Calculated properties

Formula, Space group, System, Functional, Remark, "Defect-induced change in the 2p binding energy of one scandium atom 5.2 Å from the center of the defect (initial-state model, relative to the perfect crystal) [eV]", "Defect-induced change in the 2p binding energy of one scandium atom 6.2 Å from the center of the defect (initial-state model, relative to the perfect crystal) [eV]"
cubic Sc2O3, Ia-3, "F–Al defect pair (F_{O}–Al_{Sc}), defect charge -1, at the Sc position coordinated by 6 oxygen atoms at 2.12 Å", r²SCAN, "such values missed their lab check, which had only other elements", -0.80, -0.39